Computed values

Crystal & Space group & System & Theory & Remark & Result \\
\hline
SiO$_2$(101) (α-cristobalite) terminated by 2.4 OH and 2.4 trimethylsilyloxy groups per nm² & - & band of the rock of CH3 bonded to Si (mixed with the antisymmetric Si-C stretch of CH3 bonded to Si; motion of the slab's own bonds; the 3rd highest in wavenumber of 3 such; 12 modes per cell), cell area 1.6 nm² & DFT (PBEsol) & such values missed their lab check in r2SCAN+rVV10; one of several forms of this termination; less sure, as it couples to atoms that were held & mean harmonic wavenumber weighted by IR intensity 662 1/cm \\
diamond cubic silicon & - & oxygen interstitial defect paired with a tellurium substitutional, charge +2, C1 but nearly Cs symmetry, local vibrational mode: the 2nd highest of 2, mostly of atoms other than the defect's O & PBEsol at r²SCAN's lattice & - & harmonic wavenumber for a supercell of 64 lattice sites with single-k-point sampling 622 1/cm \\
β-silicon nitride & P6$_3$/m & antisite nitrogen on the silicon sublattice, charge +2, Cs symmetry, local vibrational mode: the 3rd highest of 4, mostly of atoms other than the defect's N, in a phonon gap & PBEsol at r²SCAN's lattice & its lab check passed, but had no case like this & harm. freq. 836 1/cm \\
monoclinic HfO2 & P21/c & C on O's site next to In on Hf's site, charge +3, at a 3-fold site of O, C1 symmetry, local vibrational mode: the 2nd highest of 3 & PBEsol at r²SCAN's lattice & its lab check passed, but had no case like this; the structure may be metastable in r2SCAN & harm. freq. 956 1/cm \\